- monoclinic HfO$_2$, Sn$_\text{Hf}$–Mg$_\text{Hf}$, charge -1, spin 1/2, about C1 symmetry, nucleus: O with 2 Hf at 1.97 to 2.06 Å and 1 Mg at 2.01 Å, 2.77 Å from the atom with the most spin: PBEsol on HSE06 geometries (remark: this charge is never the stable one) a$_{iso}$(¹⁷O) -4.34 MHz, ¹⁷O dipolar hyperfine coupling T (A∥ = a$_{iso}$ + 2T) -7.80 MHz, ¹⁷O C$_Q$ 1.10 MHz, integrated spin magnetization in the atom's Voronoi volume 0.050 electrons